First-principles data

compound & case & theory & remark & energy relative to AbC AbbA stacking [meV per unit cell] \\
\hline
bilayer of GaSe-type GaInS2 (S-Ga-In-S from the bottom) on SnS2 in AbC BccB stacking & atomic planes listed from the bottom, A/B/C for anions, layers strained to share one in-plane unit cell & HSE06-D3(BJ) on r2SCAN+rVV10 geometries & not checked against measurements; sensitive to the layer spacing, which this method didn't relax & 2.19 \\